First-principles data

Task: estimate the vdW-DF-C09 result for rock-salt BaSe (space group Fm-3m) (-1% uniaxial strain along [110]).
Answer: reciprocal of the direction-averaged inverse hole effective mass 0.445 m_e, ΔE vs. the undeformed cell 0.550 meV atom⁻¹ and applied uniaxial stress (σ > 0 for tension) -0.498 GPa